BeAs2 [C2/c], at 16 GPa | revPBE0 | computed smallest direct gap 1.737 eV
Al2TaNbO8 [P2] | HSE06 hybrid DFT | computed smallest direct gap 5.129 eV | median optical excitation energy 10.26 eV
Cs2TeO2F4 [I4/mmm], at a pressure of 3 GPa | HSE06 hybrid DFT | computed smallest direct gap 5.340 eV
YAlCO [R-3m], under uniaxial strain of -1.6% in the [11-20] direction | HSE06 hybrid DFT | computed smallest direct gap 1.922 eV
BaScAuTe3 [Cmcm], -2.4% biaxial strain in the (001) plane, other dimensions held | DFT (PBEsol) (remark: doubtful: the gap is so narrow that the bands may be crossed or inverted) | computed smallest direct gap 0.235 eV
MgSc2SnO6 [R3] | DD-RSH-CAM | computed smallest direct gap 6.690 eV
CsMg2Cd2As3 [P-4m2] | DD-RSH-CAM | computed smallest direct gap 1.443 eV
MgPSe3 [R-3] | DD-r2SCANH | computed smallest direct gap 3.336 eV
Ca2Si3O8 [C2/m] | B3PW91 | computed smallest direct gap 6.951 eV | median optical excitation energy 14.94 eV
Mg2CdZnS4 [P3m1], (0001) in-plane biaxial strain of +2.4%, no out-of-plane cell relaxation | TASK | computed smallest direct gap 3.499 eV
K3Na2AuO2Te [P-4m2], (001) biaxial strain, ε = -2% | RS-DDH+SOC | computed smallest direct gap 3.808 eV
Na2TlAsO4 [I-42m] | r2SCAN meta-GGA | computed smallest direct gap 3.746 eV
indium tantalate (InTaO4) [Cmcm], (001) in-plane biaxial strain of -2.4%, no out-of-plane cell relaxation | HSE06 hybrid DFT | computed smallest direct gap 5.146 eV | mh* (harmonic average over directions) 1.342 m0 | energy difference ΔE with respect to the unstrained lattice 11.62 meV per atom | average in-plane normal stress (+ tensile, − compressive) -5.311 GPa
bismuthinite (bismuth trisulfide), under uniaxial strain of -3% in the [001] direction | HSE06+D3(BJ) | computed smallest direct gap 1.936 eV [experiment: Bi2S3 (Pnma): smallest direct gap = 1.7 eV (electrodeposited film)]
PbAs2S4 [R-3m] | DD-RSH-CAM | computed smallest direct gap 1.281 eV
Sr3PSb [Pmmn] | TASK | computed smallest direct gap 1.909 eV
BaSrGa4O8 [P1] | HSE06 hybrid DFT | computed smallest direct gap 4.784 eV
YHCl2 [P63/mmc], under uniaxial strain of +1% in the [1-100] direction | DD-RSH-CAM | computed smallest direct gap 6.580 eV
Cd2ZnSSe2 [Cmc21], under uniaxial strain of -1.2% in the [100] direction | r2SCAN meta-GGA | computed smallest direct gap 1.441 eV
Ge2Si7C [Imm2] | HSE06 hybrid DFT | computed smallest direct gap 0.497 eV
C2H6Cd [P21/c] | r2SCAN+D3(BJ) | computed smallest direct gap 4.206 eV
RhSnTe [P21/c] | r2SCAN+rVV10 | computed smallest direct gap 0.472 eV
Bi2Ge3O9 [P63/m] | HSE06+D3(BJ) | computed smallest direct gap 4.461 eV
C10H10Br4 [P21/c] | PBEsol+D3(BJ) | computed smallest direct gap 2.915 eV